Simulation summary

orthorhombic ErP$_5$O$_{14}$ / r2SCAN shifted to the HSE06 gap (remark: 4f levels left out) / onset of direct absorption at 1 per μm: 8.25 eV / calculated onset above band gap: 0.58 eV / onset of direct absorption at 10 per μm: 8.92 eV / direct absorption at 589 nm: 0.00 per μm / efficiency of an ideal solar cell 0.5 μm thick by direct absorption: 0.0 %
monoclinic CsTb(CO$_3$)$_2$ (space group C2/c) / r2SCAN shifted to the HSE06 gap (remark: 4f levels left out) / onset of direct absorption at 1 per μm: 6.76 eV / calculated onset above band gap: 0.61 eV / onset of direct absorption at 10 per μm: 7.56 eV / direct absorption at 589 nm: 0.00 per μm / efficiency of an ideal solar cell 0.5 μm thick by direct absorption: 0.0 %
In2TiO5 (space group Pnma) / r2SCAN shifted to the HSE06 gap / onset of direct absorption at 1 per μm: 3.89 eV / calculated onset above band gap: 0.19 eV / onset of direct absorption at 10 per μm: 4.80 eV / direct absorption at 589 nm: 0.00 per μm / efficiency of an ideal solar cell 0.5 μm thick by direct absorption: 0.2 %
monoclinic C$_4$H$_{10}$Cl$_2$GaN (space group P2$_1$/c) / r2SCAN+rVV10 shifted to the HSE06 gap / onset of direct absorption at 1 per μm: 6.43 eV / calculated onset above band gap: 0.25 eV / onset of direct absorption at 10 per μm: 6.78 eV / direct absorption at 589 nm: 0.00 per μm / efficiency of an ideal solar cell 0.5 μm thick by direct absorption: 0.0 %